Simulation summary

At the GW (G0W0 from HSE06) level, Hf2Ni2AlAs (I-42d) (+1% uniaxial strain along [001]) shows a calculated band gap of 1.05 eV. According to BEEF-vdW, MnFe6Pt (Pmm2) (on the lattice of MnFe6Ni) has a calculated band gap of 0.00 eV.